With DFT-HSE06, we obtain for rhombohedral Ba1 Bi2 Te4 (R-3m) a theoretical minimum direct band gap of 1.006 eV.
Calculations on monoclinic I4 K2 Li1 Tl1 (P2/m) with sX-LDA yield a theoretical minimum direct band gap of 3.700 eV.